ωB97M-V/SMD//B3LYP-D4 with no outer waters run on [TaO(C6H5O3)(OH)3]− in water, distorted octahedral, singlet, ligand bound by 1 carbonyl O and 1 phenolic O; ligand, in any protonation state: maltolate finished: Wiberg bond order from Ta to the ligand's phenolic O = 0.51, Wiberg bond order from Ta to the ligand's carbonyl O = 0.24, Wiberg bond order from Ta to oxo = 1.61, lowest Wiberg bond order from Ta to hydroxide = 0.70, highest Wiberg bond order from Ta to hydroxide = 0.74